DFT results

- SrMgCuSb₂ (P3m1): PET-OMAD-S (machine-learned potential) K_0 45 GPa
- Al₅GaN₄As₂ (P31m): DFT (PBEsol) calculated electronic band gap 0.2 eV
- NiTeSe (P3m1), (112̄0) surface, 3.7 Å film: DFT (LDA) (remark: doubtful: it includes the strain energy of another functional's geometry) surface formation energy 0.8 J/m2
- MgAg₃ (I4/mmm), (1 0 0) surface, 8.1 Å film: PW91 mean density of states in a window of roughly ±0.2 eV centred on E_F 0.322 states/eV per atom
- CaLaAlO₄ (I4mm), Zn-on-Al substitution, 1 in 5: DFT (r2SCAN) a-axis lattice constant 3.710 Å, unit-cell edge length c 12.47 Å, ⟨d_NN⟩ (dopant site, 5-fold coordination) 1.952 Å, relative change in volume per atom 1.569 %
- Cu3Au-type MnPt₃, neutral Pt-site vacancy, 32-atom cell, Mn-rich: DFT (PBEsol) (remark: doubtful: it includes the strain energy of another functional's geometry) ΔE_f 1.9 eV
- Ga₃PAsSb (P3m1), (112̄0) surface, 4.1 Å film: DFT (PBEsol) average nearest-neighbor distance 2.388 Å, height difference between the highest and lowest nuclei in the film 2.986 Å, minimum atomic pair distance r_min 2.291 Å
- cotunnite-type calcium hydride, (0 1 0) surface, 3.5 Å film: SCAN EA 1.5 eV